Calculated properties

At the r²SCAN level, the N<sub>C</sub> defect in Zr<sub>2</sub>CS MAX phase (substitution level 1/8) shows a substitution energy of -1.2 eV.